According to DD-PBE0 on HSE06 geometries, Au on Si's site in α-quartz SiO2 [P3221] (charge 0, spin 1/2, about C1 symmetry, nucleus: Si with 4 O at 1.60 to 1.65 Å, 4.81 Å from the atom with the most spin) (remark: the isotropic part lacks core polarization) has an isotropic hyperfine interaction with the ²⁹Si nucleus of 18.3 MHz and a ²⁹Si dipolar hyperfine coupling T (A∥ = a$_{iso}$ + 2T) of -0.33 MHz. At the DD-RSH-CAM level, Ga$_{Ca}$ in fluorite CaF$_2$ (remark: an unsure finite-size correction; the host's gap may be too wide; this method missed its lab check) shows a transition level ε(4-/5-) measured from the VBM of 12.81 eV and a transition level ε(4-/5-) measured down from the CBM of 0.53 eV. According to r²SCAN-D4//ωB97X-D3(BJ), the gas-phase ligand exchange IrF6 + SiH3N(CH3)2 → Ir(N(CH3)2)F5 + SiH3F (remark: not checked against measurements; strong spin-orbit coupling is left out) has an enthalpy of activation at 298 K relative to the separated reactants on the quartet path of -11.9 kJ mol⁻¹. At the binary-encounter-Bethe (BEB) theory on Hartree-Fock orbitals with an ωB97M-V threshold level, gaseous RhOF (name: fluorooxorhodium) (remark: not checked against measurements; Hartree-Fock's electronic state may differ from DFT's) shows a total electron ionization cross section at 12 eV of 0.0996 Å², a total electron ionization cross section at 15 eV of 0.525 Å², a total electron ionization cross section at 20 eV of 1.82 Å², a total electron ionization cross section at 30 eV of 3.96 Å², a total electron ionization cross section at 50 eV of 6.02 Å² and a total electron ionization cross section at 70 eV of 6.78 Å². According to PBE0-D3(BJ)//ωB97X-D3(BJ), the gas-phase dissociative ionization e⁻ + ZnMe(NEtMe) → Zn(NEtMe)⁺ + CH3 + 2 e⁻ (remark: not checked against measurements) has a thermodynamic threshold energy at 0 K of 10.21 eV. At the HSE06 level, a Ga atom (bonded to 3 N at 1.87 to 1.90 Å; 2.2 Å from the defect's centre; 1.3 Å into the Al0.25Ga0.75N from the interface at the Ga face (0001) of Al0.25Ga0.75N) at an O vacancy (charge +2; 0.8 Å into the amorphous Al2O3 from the interface at the Ga face (0001) of Al0.25Ga0.75N) in a stack of Al2O3 on Al0.25Ga0.75N(0001) (remark: one small model of the interface; the glass has partly ordered) shows a q$_{IAO}$(Ga) in the ground state of 0.93 e. At the HSE06 on r²SCAN geometries level, a Ga atom (bonded to 4 O at 1.82 to 1.89 Å) in amorphous InGaZnO4 of low density (4.75 g/cm³) (defect-free, quenched sample 8) (remark: such values missed their lab check; a learned potential made the glass) shows a NQCC C_Q for Ga-71 of -20.6 MHz. According to r²SCAN+rVV10, the reaction O-H* + SiMe2(NMe2)2 → O-SiMe2(NMe2)* + HNMe2 (SiMe2(NMe2)2 = bis(dimethylamino)dimethylsilane) on amorphous RuO$_2$ film on Ru(0001) bearing 3.8 OH/nm² (model of the native oxide on Ru) (1.57 nm² supercell) (remark: not checked against measurements; its electronic state is in doubt; one patch of a glass that a learned potential made; the gaseous product is hardly bound there) has a ΔE$_r$ for forming the adsorbed products from the non-interacting reactants of -1.21 eV. According to r²SCAN on r²SCAN+rVV10 geometries, a free-standing (11-20) film of 2 cation layers cut from α (corundum, R-3c) Ga2O3 (indexed on a 5.0 × 5.0 × 13.4 Å cell, bare) (remark: not checked against measurements; it may have no barrier to the lower form; only metastable) has a surface energy γ (mean of both faces) of 1.63 J m-2, an energy relative to the bulk β (C2/m) phase of 1013.1 meV per cation and an unsigned vacuum potential jump ΔV$_{vac}$ between opposite faces of 0.00 eV. At the r2SCAN level, an O atom (bonded to 3 In and 1 Zn at 2.07 to 2.42 Å) in amorphous In-Zn oxide (In:Zn = 5:1) (defect-free, quenched sample 1) (remark: such values missed their lab check; a learned potential made the glass) shows a ¹⁷O NMR quadrupolar coupling parameter C_Q of 3.56 MHz and an asymmetry η$_Q$ of the quadrupole coupling tensor of 0.58. According to PBEsol on HSE06 geometries, Cr$_{Hf}$ in baddeleyite-type HfO$_2$ (charge +2, spin 1, about C1 symmetry, nucleus: O with 1 Cr at 1.76 Å and 2 Hf at 2.16 to 2.19 Å, 1.76 Å from the atom with the most spin) (remark: a lower, rearranged state exists; not a gapped ground state in this method) has a ¹⁷O isotropic hyperfine coupling constant of 1.12 MHz, an anisotropic part b of the ¹⁷O hyperfine interaction (A∥ = a$_{iso}$ + 2b) of -6.16 MHz, a ¹⁷O quadrupole coupling constant of -2.60 MHz and an atomic spin population (Voronoi partitioning) of 0.058 electrons. According to r²SCAN molecular dynamics, one impact of a neutral 12 eV H atom on clean (100) surface of silicon with buckled dimers in a p(2×2) arrangement (incident along the normal, aimed at a point 0.1 Å from the middle of the widest gap between the top atoms, on a line that passes 2.00 Å from Si 1.4 Å below the top and 0.10 Å from Si 2.7 Å below the top, slab at 0 K, depths below the host's highest atom, negative above it) (remark: one trajectory, not a mean) has a potential energy change at 59.5 fs of 1.10 eV. According to PBE0-D3(BJ)//ωB97X-D3(BJ), the gas-phase dissociative electron attachment e⁻ + SnMe2(OMe) → SnMe2 + OCH3⁻ (remark: not checked against measurements) has a thermodynamic threshold energy at 0 K of 0.79 eV. At the harmonic transition-state theory on RPBE//rev-vdW-DF2 level, the reaction Ni(Me-amd)2* → Ni(CH3NC(CH3)NCH2)(Me-amd)* + H* on Al/Ni-terminated NiAl(110) (Me-amd: N,N'-dimethylacetamidinate) shows a log10 k$_{fwd}$ (s⁻¹) at 200 °C of -2.7, a log10 k$_{fwd}$ (s⁻¹) at 300 °C of -0.1, a log10 k$_{fwd}$ (s⁻¹) at 400 °C of 1.7, a log10 of the backward rate constant in site⁻¹ s⁻¹ at 300 °C and unit coverages of 7.5 and a log10 of the probability of reaction per surface impingement from the gas at 300 °C of -13.7. According to HSE06, wurtzite AlN with 25% Er on the cation sublattice (fully relaxed, single Al$_{36}$Er$_{12}$N$_{48}$ SQS) (remark: the same calculation in r2SCAN+rVV10 missed its lab check) has a thickness-mode electromechanical coupling coefficient kt² of 11.9 %. According to PBEsol, monoclinic HfO$_2$, space group P21/c, doped with erbium (6.25% of cation sites) and containing 1.56% compensating oxygen vacancies (lattice-matched to the polar phase's (111) plane under 0% biaxial strain, own minimum-energy orientation, cation disorder from a single Hf$_{30}$Er$_2$O$_{63}$ SQS) (remark: not checked against measurements; the monoclinic phase is strongly distorted) has a mean static dielectric constant at fixed strain of 24.0, a static permittivity normal to the film at fixed strain, with its long axis at about 55° to the film's normal, its twofold axis at about 55° to the film's normal and the normal within its acute angle of 22.0, a mean electronic dielectric constant of 4.88, a smallest principal component of the clamped static dielectric tensor of 16.5, an intermediate principal value of the clamped static dielectric tensor of 22.7 and a maximum principal value of the clamped static dielectric tensor (constant strain) of 32.9.